| compound | functional | remark | valence offset (film less substrate) [eV] | conduction offset (film less substrate) [eV] |
|---|---|---|---|---|
| Fm-3m KCl(100) on a P3121 Te(10-10) substrate | r2SCAN+rVV10 with HSE06 band edges | - | -2.87 | 3.31 |
| Fm-3m ThO2(110) on a F-43m CdTe(110) substrate | r2SCAN+rVV10 with HSE06 band edges | - | -1.51 | 3.23 |
| Fm-3m NaF(100) on a F-43m ErNiSb(100) substrate | r2SCAN+rVV10 with HSE06 band edges | 4f levels left out | -6.99 | 1.45 |
| P63/mmc WS2(0001) on a R-3 Y6WO12(11-20) substrate | r2SCAN+rVV10 with HSE06 band edges | - | 0.0647 | -2.85 |
| R-3m RbLuO2(0001) on a R-3m KLuS2(0001) substrate | r2SCAN+rVV10 with HSE06 band edges | - | -0.570 | 1.32 |
| Fm-3m NaCl(100) on a P4/nmm Ba2OTe(001) substrate | r2SCAN+rVV10 with HSE06 band edges | - | -3.30 | 0.967 |
| C2/c Ta2O5(100) on a C2/m ZnV2O6(001) substrate | r2SCAN+rVV10 with HSE06 band edges | - | 0.254 | 1.36 |
| Fm-3m CaO(100) on P21/c ZrO2(11-1) | r2SCAN+rVV10 with HSE06 band edges | - | 1.18 | 1.29 |